Formula & Symmetry & System & Theory & Result \\
\hline
K$_2$BaSi$_4$ & #46 & (001) biaxial strain, ε = +1.5% & HSEsol & computed E$_g$ 1.7 eV \\
Sc$_2$AlP$_3$ & #187 & under 5 GPa pressure & GGA-PBEsol & volume per atom 17 Å³ per atom \\
Lu$_4$Mn$_3$O$_{12}$ & #139 & - & PBE+U & ΔH$_f$ -2.8 eV per atom \\
Zn$_3$CdS$_2$SeTe & #8 & (001) biaxial strain, ε = +1.5% & Stillinger-Weber (force field) & volume per atom 24 Å³ per atom \\